Formula	Symmetry	Case	Theory	Remark	Result
zinc-blende InAs	F-43m	Cd on In's site, charge -1, no free-carrier scattering	r2SCAN + T-matrix and Boltzmann transport	this method missed its lab check on dopants that give free carriers; the defect's scattering is probably a little low; the host's gap nearly or wholly closes in this functional	phonon thermal conductivity at room temperature and a defect density of 1 × 10¹⁷ cm⁻³ 24.2 W/m·K; lattice component of the thermal conductivity at room temperature with 1 × 10¹⁸ defects per cm³ 24.1 W/m·K; lattice thermal conductivity at room temperature for a defect concentration of 1 × 10¹⁹ cm⁻³ 23.5 W/m·K; phononic thermal conductivity at room temperature with 1 × 10²⁰ defects per cubic centimeter 19.8 W/m·K; lattice thermal conductivity (LTC) with 1 × 10^21 defects/cm^3 at room temperature 12.5 W/m·K
beta-Ga2O3	-	Cd on the Ga site, direction-averaged, octahedral Ga position, defect charge -1, N_defect = 1 x 10^20 cm^-3, carrier scattering of phonons omitted	r2SCAN + T-matrix and Boltzmann transport	this method missed its lab check on dopants that give free carriers; the defect's scattering is probably a little low	κ_lat at room temperature with the defect modeled as a pure force-constant perturbation 16.4 W/m·K
3C-SiC	-	Cu on the C site, net charge +2, 1 unpaired e⁻, 1E20 defects/cc, free-carrier scattering omitted	PBEsol (partly with r2SCAN force constants) + T-matrix and Boltzmann transport	the same calculation in r2SCAN missed its lab check on dopants that give free carriers; leaves out scattering by the defect's spin or reorientation; may not be converged in the phonon mesh; rough, as its electronic state depends on the k-points; sensitive to a small gap between the defect's levels	κ_lat at room temperature with the defects modeled as pure mass disorder 238 W/m·K
zinc-blende AlAs	-	Cr on the Al site, q = -1, S = 4/2, without phonon–carrier scattering, n_def = 1×10²⁰ cm⁻³	PBEsol (partly with r2SCAN force constants) + T-matrix and Boltzmann transport	the same calculation in r2SCAN missed its lab check on dopants that give free carriers; the defect's scattering is probably a little low; leaves out scattering by the defect's spin or reorientation; from a small supercell, whose images affect the defect strongly; sensitive to a small gap between the defect's levels	kL (T = 300 K, boundary scattering length 20 nm) 5.56 W/m·K; kL (T = 300 K, boundary scattering length 100 nm) 9.92 W/m·K; kL (T = 300 K, boundary scattering length 1000 nm) 14.4 W/m·K
wurtzite AlN	P6_3mc, no. 186	W on the Al site, charge state +2, 1 unpaired electron, free-carrier scattering neglected, directionally averaged	PBEsol (partly with r2SCAN force constants) + T-matrix and Boltzmann transport	the same calculation in r2SCAN missed its lab check on dopants that give free carriers; the defect's scattering is probably a little low; leaves out scattering by the defect's spin or reorientation; from a small supercell, whose images affect the defect strongly; the force constants are rough; sensitive to a small gap between the defect's levels	phonon thermal conductivity at room temperature and a defect density of 1 × 10¹⁷ cm⁻³ 309 W/m·K; lattice component of the thermal conductivity at room temperature with 1 × 10¹⁸ defects per cm³ 286 W/m·K; lattice thermal conductivity at room temperature for a defect concentration of 1 × 10¹⁹ cm⁻³ 210 W/m·K; phononic thermal conductivity at room temperature with 1 × 10²⁰ defects per cubic centimeter 85.6 W/m·K
diamond cubic Si	Fd-3m, no. 227	Ru interstitial defect, charge state 0, 2 unpaired spins, defect concentration 1e20 cm⁻³	HSE06 (partly with r2SCAN force constants) + T-matrix and Boltzmann transport	the same calculation in r2SCAN missed its lab check; leaves out scattering by the defect's spin or reorientation; from a small supercell, whose images affect the defect strongly	kL (T = 300 K, boundary scattering length 20 nm) 13.2 W/m·K; kL (T = 300 K, boundary scattering length 100 nm) 24.6 W/m·K; kL (T = 300 K, boundary scattering length 1000 nm) 37.2 W/m·K
cubic BP	-	Ti interstitial defect, q = +1, S = 3/2, without phonon–carrier scattering, n_def = 1×10²⁰ cm⁻³	HSE06 (partly with r2SCAN force constants) + T-matrix and Boltzmann transport	the same calculation in r2SCAN missed its lab check on dopants that give free carriers; leaves out scattering by the defect's spin or reorientation	kL (T = 300 K, boundary scattering length 20 nm) 24.1 W/m·K; kL (T = 300 K, boundary scattering length 100 nm) 51.1 W/m·K; kL (T = 300 K, boundary scattering length 1000 nm) 101 W/m·K
diamond-cubic Ge	-	Te on a lattice site, charge q = 0, n_def = 1×10²⁰ cm⁻³	HSE06 (partly with r2SCAN force constants) + T-matrix and Boltzmann transport	the same calculation in r2SCAN missed its lab check; from a small supercell, whose images affect the defect strongly; the force constants are rough	kL (T = 300 K, boundary scattering length 20 nm) 6.89 W/m·K; kL (T = 300 K, boundary scattering length 100 nm) 12.9 W/m·K; kL (T = 300 K, boundary scattering length 1000 nm) 21.2 W/m·K
wurtzite ZnO	-	Ba on the Zn site, charge state 0, defect concentration 1×10²⁰ cm⁻³, orientational average	r2SCAN + T-matrix and Boltzmann transport	this method missed its lab check; may not be converged in the phonon mesh	kL (T = 300 K, boundary scattering length 20 nm) 8.83 W/m·K; kL (T = 300 K, boundary scattering length 100 nm) 14.6 W/m·K; kL (T = 300 K, boundary scattering length 1000 nm) 19.7 W/m·K
sapphire (Al2O3)	-	S on the O site, charge state +4, off-site S (interstitial–vacancy-like), free-carrier scattering neglected, defect concentration 1×10²⁰ cm⁻³	r2SCAN + T-matrix and Boltzmann transport	this method missed its lab check on dopants that give free carriers; the defect's scattering is probably a little low	lattice thermal conductivity perpendicular to the c axis at room temperature 24.2 W/m·K; κph(300 K) along c 24.5 W/m·K
zinc-blende GeSi	-	Cr interstitial defect, ordered model, q = +1, spin moment 5 μB, without phonon-carrier scattering, n_def = 1×10²⁰ cm⁻³	PBEsol (partly with r2SCAN force constants) + T-matrix and Boltzmann transport	the same calculation in r2SCAN missed its lab check on dopants that give free carriers; leaves out scattering by the defect's spin or reorientation; the real, disordered material conducts heat much less well	LTC at room temperature with the defect modelled as massless and altering only the interatomic force constants 82.8 W/m·K
BN	F-43m	interstitial C, charge -1, 1 unpaired electron, no free-carrier scattering	r2SCAN + T-matrix and Boltzmann transport	this method missed its lab check on dopants that give free carriers; the defect's scattering is probably a little low; leaves out scattering by the defect's spin or reorientation	phonon thermal conductivity at room temperature and a defect density of 1 × 10¹⁷ cm⁻³ 813 W/m·K; lattice component of the thermal conductivity at room temperature with 1 × 10¹⁸ defects per cm³ 796 W/m·K; lattice thermal conductivity at room temperature for a defect concentration of 1 × 10¹⁹ cm⁻³ 681 W/m·K; phononic thermal conductivity at room temperature with 1 × 10²⁰ defects per cubic centimeter 386 W/m·K; lattice thermal conductivity (LTC) with 1 × 10^21 defects/cm^3 at room temperature 155 W/m·K
rutile SnO2	P4_2/mnm, no. 136	Ga on the Sn site, q = +1, defect density 1×10²⁰ cm⁻³, without phonon-carrier scattering, orientational average	PBEsol (partly with r2SCAN force constants) + T-matrix and Boltzmann transport	the same calculation in r2SCAN missed its lab check on dopants that give free carriers; the defect's scattering is probably a little low	kL (T = 300 K, boundary scattering length 20 nm) 8.76 W/m·K; kL (T = 300 K, boundary scattering length 100 nm) 14.4 W/m·K; kL (T = 300 K, boundary scattering length 1000 nm) 20.7 W/m·K
baddeleyite-type HfO2	-	P on the O site, threefold-coordinated O site, charge state +1, P relaxed off-site into an interstitial–vacancy-like configuration, free-carrier scattering neglected, defect concentration 1×10²⁰ cm⁻³, directionally averaged	PBEsol (partly with r2SCAN force constants) + T-matrix and Boltzmann transport	the same calculation in r2SCAN missed its lab check on dopants that give free carriers; the defect's scattering is probably a little low; the host's anharmonic force constants fit less well than usual	κ_lat at room temperature with the defect modeled as a pure force-constant perturbation 10.0 W/m·K
periclase (MgO)	-	As interstitial defect, charge state -1, free-carrier scattering neglected	r2SCAN + T-matrix and Boltzmann transport	this method missed its lab check on dopants that give free carriers; the defect's scattering is probably a little low	phonon thermal conductivity at room temperature and a defect density of 1 × 10¹⁷ cm⁻³ 53.7 W/m·K; lattice component of the thermal conductivity at room temperature with 1 × 10¹⁸ defects per cm³ 53.0 W/m·K; lattice thermal conductivity at room temperature for a defect concentration of 1 × 10¹⁹ cm⁻³ 47.9 W/m·K; phononic thermal conductivity at room temperature with 1 × 10²⁰ defects per cubic centimeter 28.5 W/m·K; lattice thermal conductivity (LTC) with 1 × 10^21 defects/cm^3 at room temperature 9.54 W/m·K
wurtzite GaN	P6_3mc, no. 186	Li on the Ga site, charge state 0, 2 unpaired spins, defect concentration 1e20 cm⁻³	HSE06 (partly with r2SCAN force constants) + T-matrix and Boltzmann transport	the same calculation in r2SCAN missed its lab check; leaves out scattering by the defect's spin or reorientation; the change in the bonds probably reaches beyond the atoms calculated; from a small supercell, whose images affect the defect strongly; rough, as its distortion may be an artifact of one k-point	lattice thermal conductivity perpendicular to the c axis at room temperature 89.7 W/m·K; κph(300 K) along c 91.5 W/m·K
zinc-blende GaSb	-	Zn interstitial defect, neutral charge state	r2SCAN + T-matrix and Boltzmann transport	this method missed its lab check	phonon thermal conductivity at room temperature and a defect density of 1 × 10¹⁷ cm⁻³ 36.1 W/m·K; lattice component of the thermal conductivity at room temperature with 1 × 10¹⁸ defects per cm³ 34.9 W/m·K; lattice thermal conductivity at room temperature for a defect concentration of 1 × 10¹⁹ cm⁻³ 28.7 W/m·K; phononic thermal conductivity at room temperature with 1 × 10²⁰ defects per cubic centimeter 16.5 W/m·K; lattice thermal conductivity (LTC) with 1 × 10^21 defects/cm^3 at room temperature 7.04 W/m·K
zinc-blende AlP	-	Ru on the Al site, charge state +1, free-carrier scattering neglected	PBEsol (partly with r2SCAN force constants) + T-matrix and Boltzmann transport	the same calculation in r2SCAN missed its lab check on dopants that give free carriers; the defect's scattering is probably a little low	phonon thermal conductivity at room temperature and a defect density of 1 × 10¹⁷ cm⁻³ 82.5 W/m·K; lattice component of the thermal conductivity at room temperature with 1 × 10¹⁸ defects per cm³ 80.9 W/m·K; lattice thermal conductivity at room temperature for a defect concentration of 1 × 10¹⁹ cm⁻³ 70.4 W/m·K; phononic thermal conductivity at room temperature with 1 × 10²⁰ defects per cubic centimeter 41.6 W/m·K; lattice thermal conductivity (LTC) with 1 × 10^21 defects/cm^3 at room temperature 15.4 W/m·K
cubic In2O3	-	Cr on the In site, In site with C2 symmetry, neutral charge state, 3 unpaired electrons, defect concentration 1×10²⁰ cm⁻³	HSE06 (partly with r2SCAN force constants) + T-matrix and Boltzmann transport	the same calculation in r2SCAN missed its lab check; leaves out scattering by the defect's spin or reorientation	kL (T = 300 K, boundary scattering length 20 nm) 3.65 W/m·K; kL (T = 300 K, boundary scattering length 100 nm) 5.99 W/m·K; kL (T = 300 K, boundary scattering length 1000 nm) 9.93 W/m·K
sphalerite ZnSe	-	As on the Zn site, charge state +1, free-carrier scattering neglected	r2SCAN + T-matrix and Boltzmann transport	this method missed its lab check on dopants that give free carriers; the defect's scattering is probably a little low	phonon thermal conductivity at room temperature and a defect density of 1 × 10¹⁷ cm⁻³ 18.2 W/m·K; lattice component of the thermal conductivity at room temperature with 1 × 10¹⁸ defects per cm³ 18.0 W/m·K; lattice thermal conductivity at room temperature for a defect concentration of 1 × 10¹⁹ cm⁻³ 16.4 W/m·K; phononic thermal conductivity at room temperature with 1 × 10²⁰ defects per cubic centimeter 10.8 W/m·K; lattice thermal conductivity (LTC) with 1 × 10^21 defects/cm^3 at room temperature 4.63 W/m·K
ZnInGaO4	R3m	Zr on Ga's site, ordered model, charge +1, no free-carrier scattering, 1e20 defects/cm³	r2SCAN + T-matrix and Boltzmann transport	this method missed its lab check on dopants that give free carriers; the defect's scattering is probably a little low; the real, disordered material conducts heat much less well	κph(300 K) along c 16.7 W/m·K
cubic diamond (C)	-	Cu interstitial defect, electrically neutral, paramagnetic with 1 unpaired e⁻	PBEsol (partly with r2SCAN force constants) + T-matrix and Boltzmann transport	the same calculation in r2SCAN missed its lab check; leaves out scattering by the defect's spin or reorientation; rough, as its electronic state depends on the k-points; the force constants are rough	phonon thermal conductivity at room temperature and a defect density of 1 × 10¹⁷ cm⁻³ 2260 W/m·K; lattice component of the thermal conductivity at room temperature with 1 × 10¹⁸ defects per cm³ 2020 W/m·K; lattice thermal conductivity at room temperature for a defect concentration of 1 × 10¹⁹ cm⁻³ 1170 W/m·K; phononic thermal conductivity at room temperature with 1 × 10²⁰ defects per cubic centimeter 317 W/m·K
monoclinic ZrO2	P2_1/c, no. 14	Si on the Zr site, neutral, Si relaxed off-center, defect concentration 1 × 10²⁰ cm⁻³, directionally averaged	HSE06 (partly with r2SCAN force constants) + T-matrix and Boltzmann transport	the same calculation in r2SCAN missed its lab check; the host's anharmonic force constants fit less well than usual	κ_lat at room temperature with the defects modeled as pure mass disorder 10.3 W/m·K; κ_lat at room temperature with the defect modeled as a pure force-constant perturbation 8.25 W/m·K
zinc-blende GaAs	F-43m	interstitial C, neutral, 2 unpaired electrons, 1e20 defects/cm³	HSE06 (partly with r2SCAN force constants) + T-matrix and Boltzmann transport	the same calculation in r2SCAN missed its lab check; leaves out scattering by the defect's spin or reorientation; from a small supercell, whose images affect the defect strongly; rough, as an atom is too loosely held to be harmonic	kL (T = 300 K, boundary scattering length 20 nm) 5.86 W/m·K; kL (T = 300 K, boundary scattering length 100 nm) 11.5 W/m·K; kL (T = 300 K, boundary scattering length 1000 nm) 19.5 W/m·K
cubic BAs	-	Si interstitial defect, charge q = 0, n_def = 1×10²⁰ cm⁻³	r2SCAN + T-matrix and Boltzmann transport	this method missed its lab check; its structure depends on the supercell's size	LTC at room temperature with the defect modelled as massless and altering only the interatomic force constants 88.1 W/m·K
β-Si3N4	P6_3/m, no. 176	Rh on the Si site, q = +1, defect density 1×10²⁰ cm⁻³, without phonon-carrier scattering, orientational average	r2SCAN + T-matrix and Boltzmann transport	this method missed its lab check on dopants that give free carriers; the defect's scattering is probably a little low; may not be converged in the phonon mesh; this method makes the pure crystal's conductivity far too high	kL (T = 300 K, boundary scattering length 20 nm) 16.3 W/m·K; kL (T = 300 K, boundary scattering length 100 nm) 27.4 W/m·K; kL (T = 300 K, boundary scattering length 1000 nm) 39.9 W/m·K
AlSb	F-43m	Zr on Al's site, charge +1, no free-carrier scattering	r2SCAN + T-matrix and Boltzmann transport	this method missed its lab check on dopants that give free carriers; the defect's scattering is probably a little low	phonon thermal conductivity at room temperature and a defect density of 1 × 10¹⁷ cm⁻³ 62.5 W/m·K; lattice component of the thermal conductivity at room temperature with 1 × 10¹⁸ defects per cm³ 60.3 W/m·K; lattice thermal conductivity at room temperature for a defect concentration of 1 × 10¹⁹ cm⁻³ 47.5 W/m·K; phononic thermal conductivity at room temperature with 1 × 10²⁰ defects per cubic centimeter 22.2 W/m·K; lattice thermal conductivity (LTC) with 1 × 10^21 defects/cm^3 at room temperature 7.24 W/m·K